Computed values

When amorphous HfO$_2$ on amorphous In$_3$GaZn$_2$O$_8$ (interface 1) is calculated with HISS (remark: one small model of the interface; the same calculation in HSE06 missed its lab check), the E$_V$(a-In$_3$GaZn$_2$O$_8$) − E$_V$(a-HfO$_2$) is 0.46 eV and the conduction band offset (CBO) of amorphous HfO$_2$ relative to amorphous In$_3$GaZn$_2$O$_8$, positive if the HfO$_2$ CBM is higher is 2.71 eV.
We ran TASK on a stack of HfO2/nitrided SiO2 on Si(001) (interface 2, the first interface of SiO2 with HfO2) (remark: one small model of the interface; the same calculation in HSE06 missed its lab check) and found that its E$_V$(a-SiO$_2$) − E$_V$(a-HfO$_2$) is -0.32 eV and its conduction band offset (CBO) of amorphous HfO$_2$ relative to amorphous SiO$_2$, positive if the HfO$_2$ CBM is higher is -2.86 eV.
When a stack of amorphous SiO2 on amorphous InGaZnO4 (model 2) (interface 2) is calculated with hybrid DFT (HSE06) (remark: one small model of the interface; this method missed its lab check), the E$_V$(a-InGaZnO$_4$) − E$_V$(a-SiO$_2$) is 0.73 eV and the conduction band offset (CBO) of amorphous SiO$_2$ relative to amorphous InGaZnO$_4$, positive if the SiO$_2$ CBM is higher is 4.12 eV.
We ran hybrid DFT (HSE06) on amorphous Hf$_{0.5}$Zr$_{0.5}$O$_2$ on amorphous SiO$_2$ (interface 2) (remark: one small model of the interface; this method missed its lab check) and found that its E$_V$(a-Hf$_{0.5}$Zr$_{0.5}$O$_2$) − E$_V$(a-SiO$_2$) is 0.48 eV and its conduction band offset (CBO) of amorphous SiO$_2$ relative to amorphous Hf$_{0.5}$Zr$_{0.5}$O$_2$, positive if the SiO$_2$ CBM is higher is 1.68 eV.
We ran hybrid DFT (HSE06) on fully strained In$_{0.5}$Ga$_{0.5}$P on GaAs(001) (interface 1) (remark: the alloy is an ordered stand-in; this method missed its lab check) and found that its valence band offset (VBM of GaAs less that of In0.5Ga0.5P) is 0.36 eV.
We ran rev-vdW-DF2 on 1L-WS$_2$ on polar 1L-CuInP$_2$S$_6$ (2×2 on 1×1 cells, the polar layer strained to fit, the polar layer's dipole away from WS2, which lies on its side without the Cu) (remark: not checked against measurements) and found that its VB offset (positive when the WS$_2$ edge lies above the polar layer's) is 0.620 eV, its valence band edge E$_v$ of WS$_2$ referenced to the vacuum level beneath the polar layer is -5.524 eV, its CBM offset ΔE$_{CBM}$ of WS$_2$ referenced to the polar layer is 1.237 eV and its vacuum-aligned CBM of WS$_2$ (vacuum reference below the polar layer) is -3.637 eV.
When a GeO$_2$/Ge(111) stack (interface 2) is calculated with DFT (r2SCAN) (remark: one small model of the interface; the same calculation in HSE06 missed its lab check), the valence band edge of Ge relative to that of amorphous GeO$_2$ is 2.84 eV and the height of the amorphous GeO$_2$ conduction band edge above that of Ge is 0.83 eV.
We ran hybrid DFT (HSE06) on a stack of Si3N4 on the polar faces of GaN (interface 1, the Ga face, (0001), of GaN against Si3N4) (remark: one small model of the interface; this method missed its lab check) and found that its hole barrier from GaN into amorphous Si$_3$N$_4$ (VBM of GaN minus VBM of amorphous Si$_3$N$_4$) is -0.53 eV and its conduction-band discontinuity ΔE$_c$, amorphous Si$_3$N$_4$ minus GaN is 1.76 eV.
When a stack of orthorhombic Hf0.5Zr0.5O2(100) on amorphous Al2O3 (interface 2) is calculated with TASK (remark: one small model of the interface; the same calculation in HSE06 missed its lab check), the valence band offset (VBM of orthorhombic Hf0.5Zr0.5O2 less that of amorphous Al2O3) is -0.56 eV and the conduction band offset (CBM of amorphous Al2O3 less that of orthorhombic Hf0.5Zr0.5O2) is 1.48 eV.
We ran HISS on a stack of amorphous SiO2 on β-Ga2O3(001) (interface 2) (remark: one small model of the interface; the same calculation in HSE06 missed its lab check) and found that its valence band offset (VBM of β-Ga2O3 less that of amorphous SiO2) is -0.08 eV and its conduction band offset (CBM of amorphous SiO2 less that of β-Ga2O3) is 3.27 eV.
When a stack of monoclinic HfO2(001) on amorphous SiO2 (interface 2) is calculated with HISS (remark: one small model of the interface; the same calculation in HSE06 missed its lab check), the valence band offset (VBM of monoclinic HfO2 less that of amorphous SiO2) is 0.67 eV and the conduction band offset (CBM of amorphous SiO2 less that of monoclinic HfO2) is 1.36 eV.
When a stack of Al2O3 on Si(001) (interface 2, the lower (001) face of Si against Al2O3) is calculated with hybrid DFT (HSE06) (remark: one small model of the interface; this method missed its lab check), the valence band edge of Si relative to that of amorphous Al$_2$O$_3$ is 3.43 eV and the height of the amorphous Al$_2$O$_3$ conduction band edge above that of Si is 0.88 eV.